{"compound": "Mg (0001) deposited on TiO2-terminated SrTiO3 (001)", "method": "r2SCAN+rVV10", "remark": "this method failed its lab check", "interfacial work of separation [J/m^2]": 1.13, "W_ad (capped at 2γ_metal) [J/m^2]": 1.13, "equilibrium contact angle [degrees]": 45}
{"compound": "P63/m Si3N4(10-10) on Fm-3m GeTe(100)", "method": "r2SCAN+rVV10 with HSE06 band edges", "barrier height for holes going from the film to the substrate [eV]": -1.82, "barrier height for electrons going from the substrate to the film [eV]": 3.69}
{"compound": "cubic TaC (100) with a hexagonal TiB2 (10-12) overlayer", "method": "r2SCAN+rVV10", "interfacial work of separation [J/m^2]": 4.16, "d_min (film–substrate) [Å]": 1.63, "contact potential difference Φ(film) − Φ(substrate) [eV]": -0.16}
{"compound": "hexagonal MoSe2 (0001) with a cubic Fe3Si (111) overlayer", "method": "r2SCAN+rVV10", "d_min (film–substrate) [Å]": 2.44, "interfacial dipole energy [eV]": -0.43}
{"compound": "cubic GeTe (111)/InSe (0001) (P6_3/mmc) heterointerface", "method": "r2SCAN+rVV10 with HSE06 band edges", "barrier height for holes going from the film to the substrate [eV]": 1.27, "barrier height for electrons going from the substrate to the film [eV]": 0.43}
{"compound": "tetragonal SrTiN2 (001) with a hexagonal Mg (0001) overlayer", "method": "r2SCAN+rVV10", "remark": "this method failed a lab check: work of separation", "interfacial work of separation [J/m^2]": 0.76}
{"compound": "tetragonal CaMoO4 (001)/triclinic HfZrO4 (001) [baddeleyite (001)] heterointerface", "method": "r2SCAN+rVV10 with HSE06 band edges", "barrier height for holes going from the film to the substrate [eV]": -0.58, "barrier height for electrons going from the substrate to the film [eV]": -1.13}
{"compound": "P63mc CdS(11-20) on C2/m MgV2O6(001)", "method": "r2SCAN+rVV10 with HSE06 band edges", "barrier height for holes going from the film to the substrate [eV]": 1.22, "barrier height for electrons going from the substrate to the film [eV]": -0.57}